Task: estimate the r2SCAN meta-GGA result for Ta2NbPt (P42/mmc).
Answer: imaginary part of the interband dielectric function at 3 eV 16 and imaginary part of the interband dielectric function at 5 eV 10

Task: estimate the r2SCAN meta-GGA result for monoclinic CuPdHf4P2 (No. 6).
Answer: imaginary part of the interband dielectric function at 0.5 eV 60, imaginary part of the interband dielectric function at 0.75 eV 41, imaginary part of the interband dielectric function at 1 eV 31, imaginary part of the interband dielectric function at 1.25 eV 21, imaginary part of the interband dielectric function at 1.5 eV 16 and imaginary part of the interband dielectric function at 2 eV 14

Q: What does r2SCAN meta-GGA give for tetragonal Al2YLa2 (No. 127)?
A: The imaginary part of the interband dielectric function at 0.5 eV is 40, the imaginary part of the interband dielectric function at 0.75 eV is 56, the imaginary part of the interband dielectric function at 1 eV is 48, the imaginary part of the interband dielectric function at 1.25 eV is 31, the imaginary part of the interband dielectric function at 1.5 eV is 18 and the imaginary part of the interband dielectric function at 2 eV is 13.

Task: estimate the r2SCAN meta-GGA result for orthorhombic Al5Pd6Hf (No. 71).
Answer: imaginary part of the interband dielectric function at 0.5 eV 84, imaginary part of the interband dielectric function at 0.75 eV 45, imaginary part of the interband dielectric function at 1 eV 32, imaginary part of the interband dielectric function at 1.25 eV 19, imaginary part of the interband dielectric function at 1.5 eV 17 and imaginary part of the interband dielectric function at 2 eV 14

Q: What does r2SCAN meta-GGA give for Hf2Co (C2/m)?
A: The imaginary part of the interband dielectric function at 0.5 eV is 84, the imaginary part of the interband dielectric function at 0.75 eV is 47, the imaginary part of the interband dielectric function at 1 eV is 37, the imaginary part of the interband dielectric function at 1.25 eV is 33, the imaginary part of the interband dielectric function at 1.5 eV is 31 and the imaginary part of the interband dielectric function at 2 eV is 24.

Q: What does r2SCAN meta-GGA give for tetragonal IrZrHf2 (No. 123)?
A: The imaginary part of the interband dielectric function at 0.5 eV is 80, the imaginary part of the interband dielectric function at 0.75 eV is 53, the imaginary part of the interband dielectric function at 1 eV is 41, the imaginary part of the interband dielectric function at 1.25 eV is 28, the imaginary part of the interband dielectric function at 1.5 eV is 26 and the imaginary part of the interband dielectric function at 2 eV is 23.

Q: What does r2SCAN meta-GGA give for tetragonal Mg4YCa3 (No. 123)?
A: The imaginary part of the interband dielectric function at 3 eV is 7.7 and the imaginary part of the interband dielectric function at 5 eV is 2.7.

Task: estimate the r2SCAN meta-GGA result for tetragonal Ga4Sc2Y (No. 139).
Answer: imaginary part of the interband dielectric function at 0.5 eV 43, imaginary part of the interband dielectric function at 0.75 eV 18, imaginary part of the interband dielectric function at 1 eV 16, imaginary part of the interband dielectric function at 1.25 eV 22, imaginary part of the interband dielectric function at 1.5 eV 27 and imaginary part of the interband dielectric function at 2 eV 13